Calculations on molecular O2 trapped interstitially in an amorphous In/Ga/Zn oxide, In:Ga:Zn = 3:1:2 with r²SCAN (remark: a learned potential made the glass; not checked against measurements, and a related check on crystals missed) yield a standard deviation over sites beside voids of the effective correlation energy U of 0.34 eV.

Calculations on interstitial O2 in amorphous In-Ga-O (In:Ga = 1:5) with HISS (remark: a learned potential made the glass; not checked against measurements, and a related check on crystals missed) yield a standard deviation over sites beside voids of the effective correlation energy U of 0.36 eV.